Computed values

N dangling bond (backed by two Si) with added OH near the interface of nitrided SiO2 on Si(001), 2.0 Å from interface 2 on the amorphous SiO$_2$ side
functional: HISS
remark: one site in one model; the site was built around H, so may be tight; a lower structure may be missing; not checked against measurements
reaction energy for passivation exchanging atoms with gas-phase O$_2$ and H$_2$, Fermi level at mid-gap of Si, exothermic negative: -1.61 eV
passivation energy with H$_2$O, releasing 1/2 H$_2$ (negative if exothermic, Fermi level at Si midgap): 1.14 eV